## isolated Mo adatom on Cu(111) whose top layer contains In at a fraction of 1/4
transition-state theory on RPBE with r²SCAN+rVV10's prefactor results
remark: not checked against measurements; functionals disagree on its spin; the added element's arrangement is assumed
rate per path of hopping in the easiest direction (25 °C): 130000 s⁻¹
rate per path of hopping in the easiest direction (100 °C): 3.6e+06 s⁻¹
rate per path of hopping in the easiest direction (250 °C): 1.6e+08 s⁻¹
rate per path of hopping in the easiest direction (400 °C): 1.3e+09 s⁻¹